Cu8Au4Ge (space group Pmm2, No. 25); DFT (r2SCAN); average Bader volume of Cu: 11.7 Å^3; average Bader volume of Au: 18.8 Å^3; average Bader volume of Ge: 18.5 Å^3
Sr2Zn5Ga (space group Cmcm, No. 63); DFT (r2SCAN); ħω_p (intraband, unscreened): 3.56 eV; minimum unscreened plasma energy over polarizations: 2.82 eV; lowest-energy plasmon: 11.31 eV; −Re(ε)/Im(ε) at a wavelength of 633 nm: 0.55; percentage of solar radiation absorbed by an opaque slab: 32 %; luminous transmittance of a 10 nm thick film: 29 %
Na3Tl4AgCl8 (space group R-3m); r2SCAN+rVV10; average Bader volume of Na: 9.2 Å^3; average Bader volume of Tl: 30.2 Å^3; average Bader volume of Ag: 20.1 Å^3; average Bader volume of Cl: 31.2 Å^3
C6H15N3O9 (space group P21); r2SCAN+rVV10 shifted to the HSE06 gap; long-wavelength index of refraction: 1.60; ion-clamped dielectric constant: 2.56; n(589 nm): 1.61; double refraction at long wavelengths: 0.050; double refraction for 589 nm light: 0.054; Abbe coefficient: 58
CaCO3·H2O (space group P31, No. 144); r2SCAN+SOC; spin-orbit-induced spin splitting in the valence band: 0.00 meV; magnitude of the conduction-band spin splitting: 0.00 meV
LuAlB4 (space group Pbam, No. 55); DFT (r2SCAN); mean Bader effective charge QB of Lu: 1.70 e; mean Bader effective charge QB of Al: 2.23 e; mean Bader effective charge QB of B: -0.98 e
Ca5In2As6 (space group Pbam, No. 55); r2SCAN+rVV10; bulk elastic modulus: 53 GPa
Rb2KMnH6 (space group Fm-3m); hybrid DFT (HSE06); computed min. direct gap: 2.37 eV